Calculated properties

DFT (PBEsol) run on Mg5InSi [P4/mmm] finished: K_0 = 46 GPa
DFT (PBEsol) run on Cr3Si-type Ti3Pt, at 1.5 gigapascals (remark: without LO-TO splitting) finished: highest-frequency Γ mode without LO–TO splitting = 315 1/cm
MACE-MPA-0 (machine-learned potential) run on AuCu6Zn [P4/mmm] finished: lowest q = 0 optical phonon frequency ν_opt (minus sign if imaginary) = 87.26 1/cm
DFT (PBEsol) run on La2SH4 [R-3m] finished: ΔH_f = -1.09 eV/atom